Simulation summary

## ScTiZnGa (space group F-43m)
r2SCAN meta-GGA results
maximum spin moment within an atomic sphere: 1.03 μ_B

## Cs₂TcICl₅ (space group No. 107)
r2SCAN+rVV10 results
maximum spin moment within an atomic sphere: 2.08 μ_B

## CoGa₂O₄ (space group No. 91)
r2SCAN+U results
maximum spin moment within an atomic sphere: 2.59 μ_B
energy of the lowest competing magnetic order relative to the lowest altermagnetic order: -3.0 meV per magnetic atom

## aragonite-type AmBO₃
r2SCAN meta-GGA results
maximum spin moment within an atomic sphere: 5.52 μ_B
energy of the lowest competing magnetic order relative to the lowest altermagnetic order: -11 meV per magnetic atom

## tavorite LiNi(SO₄)F
r2SCAN+U results
maximum spin moment within an atomic sphere: 1.73 μ_B

## NiAuGa₂Te₄ (space group No. 82)
r2SCAN+rVV10 results
maximum spin moment within an atomic sphere: 0.68 μ_B

## MnPdPtIn (space group I-4m2)
r2SCAN meta-GGA results
maximum spin moment within an atomic sphere: 4.20 μ_B

## Cu₂As₂O₇ (space group No. 12)
r2SCAN meta-GGA results
maximum spin moment within an atomic sphere: 0.69 μ_B